Computed values

With r2SCAN, we obtain for dilute-limit Ga incorporation in rock-salt NbC a heat of solution of Ga on Nb's site of 2.50 eV, a heat of solution of Ga on Nb's site at saturation of 2.54 eV, a change of volume by one atom of Ga on Nb's site of -1.1 Å³ and a binding energy of Ga on Nb's site with a vacancy of 0.23 eV.